{"compound": "amorphous MgAl2O4", "system": "C on O's site, mean over sites", "method": "DFT-r2SCAN", "remark": "the same calculation in HSE06 failed its lab check; a learned potential made the glass", "(0/2-) defect level above the top of the valence band [eV]": 2.74}
{"compound": "amorphous TiO2", "system": "Hf replacing Ti (Hf_Ti), site average", "method": "DFT-r2SCAN", "remark": "the same calculation in HSE06 failed its lab check; a learned potential made the glass", "(+/0) defect level above the top of the valence band [eV]": 0.15, "(0/-) defect level above the top of the valence band [eV]": 2.89}
{"compound": "amorphous TeO2", "system": "Ge replacing Te (Ge_Te), site average", "method": "DFT-HSE06", "remark": "this method failed its lab check; a learned potential made the glass; the carrier often lies away from the defect", "(0/2-) defect level above the top of the valence band [eV]": 2.37, "(0/2-) defect level below the bottom of the conduction band [eV]": 1.56}
{"compound": "amorphous Zr2Al2O7", "system": "Ce replacing Zr (Ce_Zr), site average", "method": "DFT-HSE06", "remark": "this method failed its lab check; a learned potential made the glass; the carrier often lies away from the defect", "(+/0) defect level above the top of the valence band [eV]": 0.77, "(+/0) defect level below the bottom of the conduction band [eV]": 4.50}
{"compound": "amorphous HfAl2O5", "system": "Si on O's site, mean over sites", "method": "DFT-r2SCAN", "remark": "the same calculation in HSE06 failed its lab check; a learned potential made the glass", "(2+/2-) defect level above the top of the valence band [eV]": 3.36}
{"compound": "amorphous Ga2O3", "system": "S replacing O (S_O), site average", "method": "DFT-r2SCAN", "remark": "the same calculation in HSE06 failed its lab check; a learned potential made the glass; only 1 of 6 sites gave a value", "(0/-) defect level above the top of the valence band [eV]": 3.08}
{"compound": "amorphous ZrO2", "system": "Se replacing O (Se_O), site average", "method": "DFT-HSE06", "remark": "this method failed its lab check; a learned potential made the glass; the carrier often lies away from the defect", "(0/-) defect level above the top of the valence band [eV]": 4.47, "(0/-) defect level below the bottom of the conduction band [eV]": 0.74}
{"compound": "amorphous In2O3", "system": "Ni interstitial defect (Ni_i), site average", "method": "DFT-r2SCAN", "remark": "the same calculation in HSE06 failed its lab check; a learned potential made the glass", "(4+/3+) defect level above the top of the valence band [eV]": -0.41, "(3+/2+) defect level above the top of the valence band [eV]": 0.58}